Calculated properties

According to r²SCAN, trigonal Pd₂Au₇ (P-31m) has a distance between the nearest palladium and gold atoms of 2.85 Å and a NN Au–Au separation of 2.86 Å. According to r²SCAN, orthorhombic La₃Cu (Cmcm) has a distance between the nearest lanthanum and copper atoms of 3.02 Å. According to r²SCAN, La2Ir2Al (C2/c) has a distance between the nearest iridium and aluminum atoms of 2.58 Å and a distance between the nearest lanthanum and iridium atoms of 3.03 Å. At the r²SCAN level, orthorhombic Ho₂PdGe₆ (Amm2) shows a distance between the nearest palladium and germanium atoms of 2.41 Å, a NN Ge–Ge separation of 2.47 Å and a distance between the nearest holmium and germanium atoms of 2.98 Å. According to r²SCAN+rVV10, Ba10N5IBr4 (R-3m) has a distance between the nearest barium and nitrogen atoms of 2.79 Å, a distance between the nearest barium and bromine atoms of 3.43 Å and a distance between the nearest barium and iodine atoms of 3.61 Å. According to r²SCAN, monoclinic Mg₄RhGa (C2/c) has a distance between the nearest magnesium and rhodium atoms of 2.61 Å and a distance between the nearest magnesium and gallium atoms of 2.83 Å. At the r²SCAN level, rhombohedral CoRh₂IrAl₄ (R-3m) shows a distance between the nearest cobalt and aluminum atoms of 2.52 Å, a distance between the nearest rhodium and aluminum atoms of 2.52 Å and a distance between the nearest iridium and aluminum atoms of 2.58 Å. At the r²SCAN level, cubic Fr₂ZnFe(CN)₆ (Fm-3m) shows a distance between the nearest carbon and nitrogen atoms of 1.17 Å, a distance between the nearest iron and carbon atoms of 1.88 Å, a distance between the nearest zinc and nitrogen atoms of 2.14 Å and a distance between the nearest francium and nitrogen atoms of 3.70 Å. According to r²SCAN+rVV10, monoclinic TlCuF₂ (P2₁/m) has a distance between the nearest copper and fluorine atoms of 1.81 Å and a distance between the nearest thallium and fluorine atoms of 2.51 Å. According to r²SCAN, tetragonal SrCu₃O₄ (P4/mmm) has a distance between the nearest copper and oxygen atoms of 1.92 Å and a distance between the nearest strontium and oxygen atoms of 2.63 Å. According to r²SCAN, orthorhombic Ta₂Zn₃Al₃ (Pmmm) has a distance between the nearest tantalum and aluminum atoms of 2.75 Å, a distance between the nearest zinc and aluminum atoms of 2.76 Å and a NN Zn–Zn separation of 2.76 Å. According to r²SCAN, tetragonal Ca₂Pd₂AgIn₅ (P4/mbm) has a distance between the nearest palladium and indium atoms of 2.73 Å, a distance between the nearest calcium and palladium atoms of 2.94 Å and a distance between the nearest silver and indium atoms of 3.06 Å. At the r²SCAN+rVV10 level, orthorhombic Y₄InSe₃ (Cmmm) shows a distance between the nearest yttrium and selenium atoms of 2.89 Å and a distance between the nearest yttrium and indium atoms of 2.94 Å. According to r²SCAN+rVV10, triclinic C₁₈H₁₄ClN₃O₃ (P-1) has a distance between the nearest hydrogen and oxygen atoms of 0.97 Å, a distance between the nearest hydrogen and nitrogen atoms of 1.01 Å, a distance between the nearest carbon and hydrogen atoms of 1.08 Å, a distance between the nearest carbon and nitrogen atoms of 1.16 Å, a distance between the nearest carbon and oxygen atoms of 1.24 Å and a NN C–C separation of 1.37 Å. At the r²SCAN level, Y3Mg3Ir2Al (P-62m) shows a distance between the nearest magnesium and aluminum atoms of 2.78 Å, a distance between the nearest magnesium and iridium atoms of 2.78 Å and a distance between the nearest yttrium and iridium atoms of 3.01 Å. At the r²SCAN+rVV10 level, orthorhombic RbTl₂Sn₂Cl₇ (Imm2) shows a distance between the nearest tin and chlorine atoms of 2.51 Å, a distance between the nearest thallium and chlorine atoms of 2.97 Å and a distance between the nearest rubidium and chlorine atoms of 3.48 Å.